DFT results

trigonal In2NTi6(10-10) (P-3m1), 10.2 Å thick | r2SCAN+D3(BJ)-ATM | specific surface energy: 1.9 J m-2